First-principles data

crystal & symmetry & system & method & remark & surface energy [J/m2] \\
\hline
NiSeO3 (nickel selenite) & Pnma, No. 62 & (100) surface, 8.8 Å thick & r2SCAN & not the ground state & 0.65 \\
(010)-oriented PbGe2F6 surface & C2/m, No. 12 & 13.9 Å thick & OFR2 & doubtful: it includes the strain energy of another functional's geometry & 0.07 \\